First-principles data

With DFT-HSE06, we obtain for a neutral O self-interstitial (O_{i}) in As2FeO (space group No. 26) (32-atom supercell, referenced to the pure elements) (remark: doubtful: it includes the strain energy of another functional's geometry) a defect formation energy of -1.7 eV.
With OFR2, we obtain for a neutral Zr self-interstitial (Zr_{i}) in AgZr4 (space group No. 139) (supercell of 25 atoms, under zirconium-rich conditions) (remark: doubtful: it includes the strain energy of another functional's geometry) a defect formation energy of 3.6 eV.
Calculations on a neutral missing Sb atom (V_{Sb}) in CSb2Ti6 (space group No. 189) (27-atom supercell, referenced to the pure elements) with optPBE-vdW (remark: doubtful: it includes the strain energy of another functional's geometry) yield a defect formation energy of 2.9 eV.
Calculations on a neutral missing Sc atom (V_{Sc}) in Ga3Rh4Sc (space group No. 166) (32-atom supercell, referenced to the pure elements) with r2SCAN+SOC (remark: doubtful: it includes the strain energy of another functional's geometry) yield a defect formation energy of 2.8 eV.
With r2SCAN+SOC, we obtain for neutral antisite Hf on the Ta sublattice (Hf_{Ta}) in HfN6Nb3Ta2 (space group No. 187) (48-atom supercell, referenced to the pure elements) (remark: doubtful: it includes the strain energy of another functional's geometry) a defect formation energy of -1.1 eV.
With r2SCAN+D3(BJ), we obtain for a neutral missing In atom (V_{In}) (site 2 of 3) in GaIn3N5Sc (space group No. 160) (30-atom supercell, referenced to the pure elements) (remark: doubtful: it includes the strain energy of another functional's geometry) a defect formation energy of 6.5 eV.
Calculations on a neutral Au vacancy in Ba2PdAuAl4 (space group Amm2) (32-atom cell, from the pure elements) with DFT-PBEsol yield a defect formation energy of 2.5 eV.
With DFT-HSE06, we obtain for neutral antisite Ta on the Ti sublattice (Ta_{Ti}) (site 2 of 2) in C7Nb3Ta2Ti2 (space group No. 8) (42-atom supercell, referenced to the pure elements) (remark: doubtful: it includes the strain energy of another functional's geometry) a defect formation energy of 0.6 eV.